| Crystal | Symmetry | Case | Method | Calculated min. direct gap [eV] |
|---|---|---|---|---|
| γ-SeO2 | Pmc21 | +1.8% shear strain between [001] and [100] | rev-vdW-DF2 | 3.555 |
| ordered GeS$_{0.25}$Te$_{0.75}$ | R3m, No. 160 | under biaxial strain of -0.5% in the (0001) plane | TPSSh | 0.682 |